Within DFT-HSE06, AgScCr2O7 (space group C2) is found to have a maximum absolute local magnetic moment on Cr (atomic-sphere integration) of 0.81 μB. Within DFT-HSE06, Mn$_2$Ca$_3$Ge$_3$O$_{12}$ garnet (space group I4$_1$/a, tetragonal) is found to have a maximum absolute local magnetic moment on Mn (atomic-sphere integration) of 3.37 μB. CrBe$_2$TlF$_8$ (space group R$\bar{3}$, rhombohedral) was studied in DFT-HSE06, where its maximum absolute local magnetic moment on Cr (atomic-sphere integration) equals 2.44 μB. Within DFT-HSE06, NbCu$_2$LaBa$_2$O$_8$ (space group I4/mcm, tetragonal) is found to have a maximum absolute local magnetic moment on Cu (atomic-sphere integration) of 0.68 μB. Within DFT-HSE06, PdAg$_3$Cl$_6$F$_2$ (space group C2/m, monoclinic) is found to have a maximum absolute local magnetic moment on Ag (atomic-sphere integration) of 0.39 μB and a maximum absolute local magnetic moment on F (atomic-sphere integration) of 0.12 μB. Ag3VCl7 (space group Cm) was studied in DFT-HSE06, where its maximum absolute local magnetic moment on V (atomic-sphere integration) equals 0.99 μB. C$_{16}$H$_{12}$Br$_2$CuN$_2$O$_2$ (space group P$\bar{1}$, triclinic) was studied in DFT-HSE06, where its maximum absolute local magnetic moment on Cu (atomic-sphere integration) equals 0.70 μB. Within DFT-HSE06, Na2MnI2Br2 (space group Cmmm) is found to have a maximum absolute local magnetic moment on Mn (atomic-sphere integration) of 4.59 μB. Na2Mn(CO3)(PO4) (space group P21/m, #11) was studied in DFT-HSE06, where its maximum absolute local magnetic moment on Mn (atomic-sphere integration) equals 3.41 μB. C$_6$H$_{10}$CuN$_8$O$_6$ (space group P$\bar{1}$, triclinic) was studied in DFT-HSE06, where its maximum absolute local magnetic moment on Cu (atomic-sphere integration) equals 0.70 μB. Within DFT-HSE06, MnCu$_2$KCl$_8$ (space group P$\bar{1}$, triclinic) is found to have a maximum absolute local magnetic moment on Mn (atomic-sphere integration) of 3.73 μB, a maximum absolute local magnetic moment on Cu (atomic-sphere integration) of 0.68 μB and a maximum absolute local magnetic moment on Cl (atomic-sphere integration) of 0.14 μB. Within DFT-HSE06, PtSr$_2$SbO$_6$ (space group C2/m, monoclinic) is found to have a maximum absolute local magnetic moment on Pt (atomic-sphere integration) of 0.46 μB. Within DFT-HSE06, UCrF$_6$ (space group C2/m, monoclinic) is found to have a maximum absolute local magnetic moment on Cr (atomic-sphere integration) of 3.14 μB and a maximum absolute local magnetic moment on U (atomic-sphere integration) of 1.68 μB. Ca3Ti8S16 (space group C2/m) was studied in DFT-HSE06, where its maximum absolute local magnetic moment on Ti (atomic-sphere integration) equals 0.72 μB. α-MoCl$_3$ was studied in DFT-HSE06, where its maximum absolute local magnetic moment on Mo (atomic-sphere integration) equals 2.08 μB. Within DFT-HSE06, U$_2$La$_2$O$_7$ (space group Fd$\bar{3}$m, cubic) is found to have a maximum absolute local magnetic moment on U (atomic-sphere integration) of 1.65 μB. Co(H2PO2)Cl·H2O (space group Pbca) was studied in DFT-HSE06, where its maximum absolute local magnetic moment on Co (atomic-sphere integration) equals 2.62 μB. Rb2TaI2Br4 (space group Fmmm) was studied in DFT-HSE06, where its maximum absolute local magnetic moment on Ta (atomic-sphere integration) equals 0.60 μB. Within DFT-HSE06, K$_4$Rb$_3$O$_4$ (space group Amm2, orthorhombic) is found to have a maximum absolute local magnetic moment on O (atomic-sphere integration) of 0.57 μB. TiBO$_3$ (space group C2/c, monoclinic) was studied in DFT-HSE06, where its maximum absolute local magnetic moment on Ti (atomic-sphere integration) equals 0.74 μB. UMnLi$_2$Cl$_8$ (space group P2/m, monoclinic) was studied in DFT-HSE06, where its maximum absolute local magnetic moment on Mn (atomic-sphere integration) equals 4.45 μB and its maximum absolute local magnetic moment on U (atomic-sphere integration) equals 1.84 μB. Within DFT-HSE06, LiMn2(P2O7)2 (space group P1) is found to have a maximum absolute local magnetic moment on Mn (atomic-sphere integration) of 3.23 μB. Within DFT-HSE06, MnNa$_3$F$_7$ (space group Cm, monoclinic) is found to have a maximum absolute local magnetic moment on Mn (atomic-sphere integration) of 2.54 μB. Within DFT-HSE06, InPaV2O8 (space group I-4) is found to have a maximum absolute local magnetic moment on V (atomic-sphere integration) of 0.74 μB. Within DFT-HSE06, C$_{16}$H$_{10}$CuN$_{12}$ (space group P$\bar{1}$, triclinic) is found to have a maximum absolute local magnetic moment on Cu (atomic-sphere integration) of 0.75 μB. Cu$_4$BiBa$_2$O$_8$ (space group Cmmm, orthorhombic) was studied in DFT-HSE06, where its maximum absolute local magnetic moment on Cu (atomic-sphere integration) equals 0.70 μB. MoCr$_2$F$_8$ (space group C2/m, monoclinic) was studied in DFT-HSE06, where its maximum absolute local magnetic moment on Cr (atomic-sphere integration) equals 2.77 μB and its maximum absolute local magnetic moment on Mo (atomic-sphere integration) equals 1.73 μB. Within DFT-HSE06, KCrW2O8 (space group P-3m1) is found to have a maximum absolute local magnetic moment on Cr (atomic-sphere integration) of 2.41 μB. Within DFT-HSE06, TiCaBaF$_7$ (space group P2$_1$/c, monoclinic) is found to have a maximum absolute local magnetic moment on Ti (atomic-sphere integration) of 0.70 μB. MoScCa$_2$O$_6$ (space group P2$_1$/c, monoclinic) was studied in DFT-HSE06, where its maximum absolute local magnetic moment on Mo (atomic-sphere integration) equals 0.52 μB. FeGd$_3$O$_6$ (space group Cmc2$_1$, orthorhombic) was studied in DFT-HSE06, where its maximum absolute local magnetic moment on Gd (atomic-sphere integration) equals 6.88 μB, its maximum absolute local magnetic moment on Fe (atomic-sphere integration) equals 3.77 μB and its maximum absolute local magnetic moment on O (atomic-sphere integration) equals 0.20 μB. Within DFT-HSE06, KZrCl14 (space group #1) is found to have a maximum absolute local magnetic moment on Cl (atomic-sphere integration) of 0.42 μB.